* AgCrSeTe (R3m), +3% equibiaxial strain in (0001): DFT-PBEsol strain perpendicular to the (0001) plane -4.375 %
* AuInO2 (R-3m): AM05 calculated band gap 0.0 eV
* tungsten(IV) telluride, atomically thin sheet: revPBE (remark: without LO-TO splitting) ω_max(Γ) 238 cm⁻¹
* DyZn (Pm-3m): DFT-PBE magnetic moment 2.3 μ_B/atom